DFT results

Crystal; System; Theory; Remark; Local s spin magnetization inside the PAW sphere [electrons]; np↑ − np↓ within the atomic PAW sphere [electrons]
low-density amorphous structure of InGaZnO₄ at 4.75 grams per cubic centimetre; "O atom (neighbours Ga at 1.91 Å (which has 3 O), Zn at 2.12 Å (4 O), In at 2.21 Å (4 O), In at 2.27 Å (5 O); 2.45 Å from the defect) at an O vacancy (charge +1; the missing O was bonded to 2 In and 1 Ga; nearest metals Ga at 1.7 Å, In at 2.0 Å, In at 2.3 Å, Ga at 3.3 Å and Zn at 3.8 Å)"; HSE06 on r2SCAN geometries; "a learned potential made the glass; this form is never the stable one in HSE06"; 0.010; 0.059